Simulation summary

- α-cristobalite SiO2(101) with 4.9 single silanols per nm², gain peak (mostly the O-H stretch of OH bonded to Si) in the infrared difference spectrum (after less before, reacting groups only, field normal to the surface, 20 cm-1 line width) of the step O-Ru(C5H5)* + H2O → O-Ru(OH)* + CpH (earlier: RuCp2 binds at O-H and loses Cp as CpH), 1.6 nm² cell: r2SCAN+rVV10 (remark: not checked against measurements; the product may have lower forms) increase in infrared intensity per cell (equivalent single line of the same height) 14 km/mol
- Cl_O defect in a-In-Ga-Zn-O with a cation ratio of In:Ga:Zn = 5:1:6: DD-PBE0 (remark: a learned potential made the glass; not checked against measurements; a lower hop is often missed; one hop doesn't show how mobile it is; the sites that gave a value needn't be typical) std. dev. over sites of the minimum single-hop Cl migration energy, charge state +1 0.80 eV
- O vacancy with 2 H atoms added near the interface between SiO2 and GaN(1-100), 0.7 angstroms inside the SiO2 (amorphous) from interface 1: DFT-r2SCAN (remark: one site in one model; includes a wider rearrangement of the stack; not checked against measurements) passivation energy referenced to molecular H2 (negative = exothermic, EF at mid-gap of GaN) -0.85 eV
- amorphous In-Ga-Zn oxide (In:Ga:Zn = 3:2:1), O atom (bonded to 2 In and 1 Ga; 3.06 Å from the defect) at an O vacancy (charge 0; the missing O was bonded to 3 In and 1 Ga; nearest metals Ga at 1.6 Å, In at 2.0 Å, In at 2.6 Å, In at 2.6 Å and In at 3.6 Å): DFT-r2SCAN (remark: such values missed their lab check; a learned potential made the glass) nuclear quadrupole coupling constant C_Q of ¹⁷O 6.12 MHz, quadrupolar asymmetry 0.54
- β-gallia, Ga-site As (As_Ga), charge +1, spin 1/2, on the Ga site with 4 O at a mean 1.84 Å, about Cs symmetry, nucleus: Ga with 6 O at 1.93 to 2.07 Å, 3.35 Å from the atom with the most spin, mean of 2 alike: PBEsol on HSE06 geometries (remark: this charge is never the stable one) e²qQ/h for ⁶⁹Ga 10.7 MHz, Voronoi spin population of the atom 0.005 electrons
- intermediate in the aqueous cleavage of the Si-O bond of Si(OH)2-O in the ring Si(OH)2O(SiH2O) (a cluster model of strained SiO2) by HF with H3PO4, 3 further explicit waters, etchant at 1 mol/L, its parts already together, associative path; at this point: adduct: B3LYP-D4/C-PCM Si–O distance to the leaving group 1.911 Å, new-bond length d(Si–F) 1.671 Å, bond angle between the newly attached and departing groups 175 °
- MgZnO2 (Pmc21) with Mo on 6.25% of the Mg sites (1.3×10²¹ cm⁻³), ordered alloy, periodic array of neutral dopants, at the undoped r2SCAN lattice, site symmetry 1, no spin-orbit coupling: LAK on r2SCAN geometries (remark: the same calculation in HSE06 missed its lab check; another form is close in energy, and other methods may prefer it) absorption-edge blueshift of the pristine host in the rigid-band approximation (RBA) at equivalent electron doping 1.094 eV, optical effective mass m*_opt from rigidly filling the undoped host's conduction band with as many electrons 0.505 m_0, bare plasma frequency ωp of the pristine host under rigid-band n-type doping to the same carrier density 1.90 eV
- gaseous AlBr3(OMe2), name: tribromo(dimethyl ether)aluminium: G0W0@ωB97X-D3(BJ)//ωB97X-D3(BJ) binding energy of the occupied level numbered 1 from the HOMO, degenerate sets counted once 10.1 eV
- a-InGaO (In:Ga = 1:5), Ga atom (bonded to 4 O; 3.84 Å from the defect) at an O vacancy (charge 0; the missing O was bonded to 3 Ga; nearest metals Ga at 1.5 Å, Ga at 1.5 Å, Ga at 3.4 Å, Ga at 3.7 Å and Ga at 3.7 Å): HSE06 on r2SCAN geometries (remark: such values missed their lab check; a learned potential made the glass; includes a lasting rearrangement of the glass) ⁷¹Ga C_Q 21.6 MHz
- m-hafnium dioxide, H interstitial neighboring Hf-site Si (H_i–Si_Hf), total magnetic moment 0 μB for q = +1 and 1 μB for q = 0: HISS (remark: one charge is never the lowest (negative U); one vibration describes it poorly; from an extrapolated curve; such values missed their lab check) Huang–Rhys factor for lattice relaxation after the charge-state change +1 → 0, evaluated in charge state 0 81
- reaction Ni(CH2CHCH2)(Cp)* → Ni(CH2CHCH)(Cp)* + H* on Ni/Si-terminated NiSi(111) precovered with 7.8 Ni per nm², slab cell with a surface area of 1.16 nm²: r2SCAN+rVV10//rev-vdW-DF2 (remark: the same calculation in rev-vdW-DF2 missed its lab check on clean surfaces' barriers; an adsorbed state may be short-lived; the barrier may be far too high, as the path may not begin at the reactant's lowest pose) Ea from the adsorbed reactant 1.10 eV
- HfSiO4 (space group I41/amd), vanadium (V, which isn't a vacancy) on Hf's site, charge -2, spin 3/2, about C2v symmetry, nucleus: O with 1 Si at 1.60 Å, 1 Hf at 2.16 Å and 1 V at 2.22 Å, 2.22 Å from the atom with the most spin, mean of 2 alike: DD-PBE0 on HSE06 geometries a_iso(¹⁷O) -5.73 MHz, anisotropic ¹⁷O hyperfine coupling constant b (A∥ = a + 2b) -0.60 MHz, ¹⁷O quadrupole coupling constant -2.79 MHz, Voronoi spin population of the atom 0.028 electrons
- interface-adjacent O interstitial in the Al2O3/GaN(0001) heterostructure, 0.2 Å into the amorphous Al2O3 from interface 2, the N face, (000-1), of GaN against Al2O3, bonded to 3 Al at charge 0, bonded to 4 Al at charge -2: HISS (remark: one site in one model; shallow levels aren't counted; the defect moves or rebonds away from this site; its depth differs with its charge) stable defect charge at EF − EV = 0, with EV that of GaN 0.00 e, most stable defect charge when the Fermi energy is at the bottom of the GaN conduction band -2 e
- Os2Al3 (space group I4/mmm), O at a vacancy of Os near Os on Al's site, replacing one 4e Al atom: DFT-r2SCAN off-site displacement of O relative to the nearest Os site of the defect-free lattice 1.31 Å
- gallium(III) phosphide (GaP), P-on-Ga antisite defect (P_Ga), charge -1, spin 1/2, about C3v symmetry, nucleus: Ga with 4 P at 2.36 Å, 7.77 Å from the atom with the most spin, mean of 6 alike: r2SCAN on HSE06 geometries (remark: the isotropic part lacks core polarization; in a test radical the isotropic part was over 25% off the all-electron value) isotropic hyperfine parameter a(⁶⁹Ga) 48.4 MHz, ⁶⁹Ga anisotropic hyperfine parameter b (A∥ = a + 2b) 1.12 MHz
- InAlP2 (P-4m2) with Te replacing 3.12% of the P atoms, i.e. 6.8×10²⁰ Te atoms per cm³, periodically doped ordered alloy, neutral impurities, r2SCAN cell parameters from before doping, excluding SOC: TASK on r2SCAN geometries (remark: not checked against measurements) electron Fermi energy (EF − Ec) from the unperturbed host band structure at the same carrier concentration 0.159 eV, D(EF) for rigid bands of the pure host at matched electron density 4.7e+21 per eV per cm³